DFT results

CaMg2BN3 [P4/mmm] by DFT (PBE) -> formation energy per atom -0.79 eV per atom
CaCu2Si2 [I4/mmm], without spin polarization by DFT (r2SCAN) -> formation energy per atom -0.43 eV per atom
LaPt2B2 [Fddd] by DFT (r2SCAN) -> formation energy per atom -0.71 eV per atom
CsLa2Br4Cl [C2/m] by HSE06+D3 -> formation energy per atom -2.08 eV per atom
K4CrAgSb2 [Pmma] by DFT (r2SCAN) -> formation energy per atom -0.39 eV per atom
BaInPb [P63/mmc] by DFT (r2SCAN) -> formation energy per atom -0.67 eV per atom
VMoO5 (vanadyl molybdate) [P4/nmm] by hybrid DFT (HSE06) -> formation energy per atom -2.22 eV per atom
CuInI2 [I4/mcm] by r2SCAN+rVV10 -> formation energy per atom -0.32 eV per atom
Co5S6 [R-3] by DFT (r2SCAN) -> formation energy per atom -0.44 eV per atom
LaPt2Sn2 [C2/m] by DFT (r2SCAN) -> formation energy per atom -0.91 eV per atom
Si3Br2Cl5 [P-1] by r2SCAN+D4 -> formation energy per atom -0.96 eV per atom
Lu3Al5O12 (LuAG) [Ia-3d] by hybrid DFT (HSE06) -> formation energy per atom -3.39 eV per atom